First-principles data

CH₃ adsorbed on Al/Ni-terminated NiAl(110), 0.94 nm² surface supercell by r²SCAN+rVV10//rev-vdW-DF2 (remark: not checked against measurements; the surface itself rearranges; at best metastable in rev-vdW-DF2; a forced packing, past saturation) -> mean adsorption energy per adsorbate at 12.8 per nm² (negative values mean binding) -1.01 eV
bare (110) face of RuAl, N atom (bonded to N and O) of intact adsorbed N2O, 1.00 nm⁻² coverage by r²SCAN+rVV10 (remark: at best metastable, as a reacted form is lower) -> r(N-N) 1.21 Å, d(N–O) 1.35 Å, vertical distance above the highest heavy atom of the adsorbate-free surface 2.7 Å
alpha-Al₂O₃ (R3̄c), F in an interstitial position, in the lowest-energy configuration along its migration path by DFT (r2SCAN) (remark: not checked against measurements) -> Ω_rel for q = -1 with E_F at the valence-band maximum 8.5 Å^3, relaxation volume of the defect with charge -1, electron chemical potential at the CBM 0.6 Å^3
gas-phase dissociation dmap⁻ → (CH3)2NCH2CHO + CH3⁻, parent molecule: 1-dimethylamino-2-propoxyl radical by ωB97M-V//ωB97X-D3(BJ) (remark: not checked against measurements) -> dissociation energy D_0 2.19 eV
3C-SiC, Ba on the C site, q = +4, without phonon-carrier scattering by PBEsol (partly with r²SCAN force constants) + T-matrix and Boltzmann transport (remark: the same calculation in r2SCAN missed its lab check on dopants that give free carriers; the defect's scattering is probably a little low; from a small supercell, whose images affect the defect strongly) -> number density of defects degrading the 300 K lattice thermal conductivity by 10% 2.2e+18 cm⁻³, number density of defects degrading the 300 K lattice thermal conductivity by 50% 3.2e+19 cm⁻³
isolated K⁰–Sc⁰ atom pair, lowest state found, E(AB) − E(A) − E(B) by scalar-relativistic MP2 (remark: not checked against measurements) -> interatomic potential at 1.2 Å 44.18 eV, interatomic potential at 1.3 Å 31.21 eV, interatomic potential at 1.4 Å 22.19 eV, interatomic potential at 1.5 Å 15.91 eV, interatomic potential at 1.6 Å 11.46 eV, interatomic potential at 1.8 Å 6.020 eV
gas-phase dissociative ionization e⁻ + GeMeBr → GeBr + CH3⁺ + 2 e⁻ by B2GP-PLYP-D3(BJ)//ωB97X-D3(BJ) (remark: not checked against measurements) -> reaction threshold energy from thermochemistry at 0 K 12.41 eV
a free-standing (110) film of 6 cation layers cut from tetragonal (P42/nmc) ZrO2, indexed on a 3.6 × 3.6 × 5.2 Å cell, with 1 × (O replaced by 2 Cl) on each face per 26 Å² cell by r²SCAN+rVV10 (remark: not checked against measurements; it may have no barrier to the lower form; only metastable; the k-mesh can miss a band edge) -> depth of the valence band maximum below the higher of the two surface vacuum levels 7.73 eV, depth of the valence band maximum below the lower of the two surface vacuum levels 7.70 eV, electron affinity E_ea of the termination with the higher vacuum energy 4.45 eV, E_vac − E_CBM on the side where the vacuum level is lower 4.42 eV, calculated VBM–CBM gap (counting any surface states) 3.28 eV
isolated Na⁰–Tl⁰ atom pair, lowest electronic state found, positive when Tl carries the partial positive charge by scalar-relativistic r²SCAN -> μ(R = 2 Å) -1.71 D, μ(R = 2.2 Å) -2.42 D, μ(R = 2.4 Å) -2.97 D, μ(R = 2.6 Å) -3.39 D, μ(R = 2.8 Å) -3.68 D
amorphous Ga-Zn oxide (Ga:Zn = 1:2), hydroxyl's H at interstitial H (charge -1; with two electrons trapped on metals) by DFT (r2SCAN) (remark: such values missed their lab check, which had only other elements; a learned potential made the glass; some sites may ionize in a larger cell; some sites include a lasting rearrangement of the glass; most sites are probably less stable than at charge +1) -> mean magnitude of the ²H quadrupolar coupling constant C_Q over 8 sites 0.227 MHz, min. absolute ²H QCC (C_Q, 8 sites) 0.131 MHz, magnitude of the ²H NQCC C_Q, highest of 8 sites 0.295 MHz, 1σ spread in the magnitude of C_Q(²H) across 8 sites 0.065 MHz
Mo (Im-3m), W on Mo's site at the coherent twin boundary on (112) by DFT (r2SCAN) (remark: not checked against measurements) -> ΔE_seg (site adjacent to the fault plane, nearest position, negative = segregation favored) 0.009 eV
the gas-phase dissociative ionization e⁻ + HfCl2Br → HfCl2 + Br⁺ + 2 e⁻ by CCSD(T)//ωB97X-D3(BJ) (remark: not checked against measurements; spin-contaminated) -> reaction threshold energy from thermochemistry at 0 K 16.08 eV
splitting of chemisorbed SiH₃ into adsorbed SiH₂ and a hydrogen adatom on Si-terminated CoSi₂(111) by harmonic transition-state theory on r²SCAN+rVV10//rev-vdW-DF2 (remark: the same calculation in rev-vdW-DF2 missed its lab check on barriers) -> log10 of the rate constant of the forward reaction in s⁻¹ at 200 °C 11.1, log10 of the rate constant of the forward reaction in s⁻¹ at 300 °C 11.3, log10 of the rate constant of the forward reaction in s⁻¹ at 400 °C 11.5, log10 k_b (s⁻¹ per site, unit coverages) at 300 °C 7.3
loss of one H atom from adsorbed CH₃NCH₂CHN(CH₂)CH₃ to the Co/Si-terminated CoSi(100) surface, leaving CH₃N(CH₂)CHCHNCH₃* and H* by optB88-vdW//rev-vdW-DF2 (remark: not checked against measurements) -> energy of reaction with all species adsorbed separately 0.01 eV
Y-doped wurtzite GaN with Y on 25% of cation sites, zero stress, single Ga₃₆Y₁₂N₄₈ SQS, homogeneous polarization switching via the nonpolar h-BN-like phase by DFT (PBEsol) (remark: the same calculation in r2SCAN+rVV10 missed its lab check; real films switch at far lower fields) -> intrinsic coercive field from the maximum slope of the switching path, forward 26.1 MV/cm, intrinsic coercive field from max. dE/dP along the path, backward switching 24.6 MV/cm
amorphous phase of In-Ga-Zn-O with 4:1:1 cation stoichiometry, O atom (of a hydroxyl; neighbours Ga at 1.99 Å (which has 5 O), In at 2.23 Å (6 O); H at 0.992 Å; 0.99 Å from the defect) at interstitial H (charge -1; as a hydroxyl; nearest metals Ga at 2.5 Å, In at 2.6 Å, In at 2.7 Å, Ga at 2.8 Å and In at 3.1 Å) by DFT (r2SCAN) (remark: not checked against measurements; a learned potential made the glass; metals trap two of the electrons, and in HSE06 such forms are almost never as stable as charge +1; includes a lasting rearrangement of the glass; without the cell's charged background, about 0.2 eV higher per unit of positive charge; with the core hole its sign may differ) -> O 1s XPS binding energy shift (initial-state approximation) referenced to the mean of all O sites in the defect-free film 0.04 eV, ΔE_B(O 1s, initial state) with respect to the same site in the defect-free cell 0.49 eV